Calculated properties

| formula | symmetry | case | method | remark | surface energy γ [J/m2] |
|---|---|---|---|---|---|
| SiTi5 | Cmmm, #65 | (100)-oriented surface, 3.9 Å slab | HSE | doubtful: it includes the strain energy of another functional's geometry | 1.78 |
| AlB4Mg | P6/mmm, #191 | (11-20)-oriented surface, 9.1 Å slab | HSE | doubtful: it includes the strain energy of another functional's geometry | 2.77 |